Computed values

Within DFT-r2SCAN, rhombohedral ScMg5Au4 (R-3m) (NM calculation) is found to have a formation energy of -0.60 eV per atom.